Ti3Zn2O (P4132); HISS; computed band gap: 0.00 eV
Ti2MoGe2Si4 (C222), (001) surface, 6.5 Å film; HSEsol; computed band gap: 0.00 eV